Computed values

| Crystal | Symmetry | Case | Method | Remark | Result |
|---|---|---|---|---|---|
| anatase (TiO$_2$) | - | aluminum–yttrium defect pair ($\mathrm{Al_{Ti}}$–$\mathrm{Y_{Ti}}$), charge -1, spin 1/2, about Cs symmetry, nucleus: O with 3 Ti at 1.92 to 2.00 Å, 2.69 Å from the atom with the most spin, mean of 2 alike | HSE06 hybrid DFT | this charge is never the stable one | principal component of A(¹⁷O) with the smallest absolute value -3.04 MHz; intermediate-magnitude principal value of the ¹⁷O hyperfine tensor -3.15 MHz; ¹⁷O principal hyperfine coupling constant (largest in magnitude) -20.5 MHz; core correction A$_{1c}$ to the ¹⁷O Fermi-contact hyperfine coupling 4.71 MHz |
| gaseous SeMe(SiH3) | - | name: methyl(silyl)selenium | binary-encounter-Bethe (BEB) theory on G0W0 levels//ωB97X-D3(BJ) | not checked against measurements | electron kinetic energy at the ionisation cross-section peak (E$_{peak}$) 60 eV |
| SiC | P6$_3$mc | recoiling C atom, 4H polytype, PKA on one of the inequivalent sites with 4 Si nearest neighbors, 192-atom supercell at 0 K, recoil along [-1 0.52 0.48 0.73], 45° from the direction to a bonded neighbor, impact parameter 0.9 Å with the Si atom 4.3 Å ahead, single trajectory at a PKA energy of 27.1 eV | r2SCAN meta-GGA | not checked against measurements; run without spin, though a magnetic state lies lower | stored defect energy after relaxation 11.72 eV |
| AlAs | F-43m | Zn on Al's site at the Al core of the 30° Shockley partial, Burgers vector 1/6⟨112⟩, line along ⟨110⟩, glide plane (111), core structure: glide set, with its core atoms paired along the line, one defect per 16.1 Å of line | dielectric-dependent r2SCAN hybrid on r2SCAN geometries | the same calculation in r2SCAN missed its lab check in Si; includes the potential of a charged line, which depends on the cell | dislocation binding energy with the Fermi level at the middle of the band gap, positive if attractive, defect charge -1 in the bulk and +1 at the dislocation core 0.80 eV |
| the second intermediate in the aqueous cleavage of the Si-N bond of Si(NHSiH3)2(NH2)-NH2 (a cluster model of silicon nitride) by water (helped by NH3) | - | 3 further explicit waters, etchant at 1 mol/L, associative path; at this point: adduct | B3LYP-D4/C-PCM | - | Si–N_LG distance (LG: leaving group) 2.134 Å; new Si–O bond length 1.679 Å; angle between the newly bound group and the leaving group at the reaction center 86 degrees |
| IrSi | Pnma | vacancy-mediated cobalt diffusion, substitutional on the Ir site, paired with an Ir vacancy, b < a < c setting | RPBE on r2SCAN geometries | not checked against measurements | solute–vacancy binding energy (positive = attractive) 0.02 eV |
| ZrB2 | P6/mmm | interstitial O, another low site, O next to 1 B, 1.29 Å from the nearest ideal B site | r2SCAN meta-GGA | not checked against measurements | relative energy E$_{rel}$ with respect to the site most favoured by r2SCAN (O with 2 neighbouring B, no zero-point correction) 0.14 eV |
| NbN | Fm-3m | [100] compression with full transverse and shear relaxation | r2SCAN meta-GGA | in r2SCAN the structure is unstable, or nearly so, even before it's strained | d(Nb–N) of the most stretched bond at compressive strain ε$_c$ = 0% 2.206 Å; d(Nb–N) of the most stretched bond at compressive strain ε$_c$ = 0.8% 2.209 Å; d(Nb–N) of the most stretched bond at compressive strain ε$_c$ = 2% 2.214 Å; d(Nb–N) of the most stretched bond at compressive strain ε$_c$ = 4% 2.224 Å; d(Nb–N) of the most stretched bond at compressive strain ε$_c$ = 6% 2.233 Å; d(Nb–N) of the most stretched bond at compressive strain ε$_c$ = 8% 2.245 Å |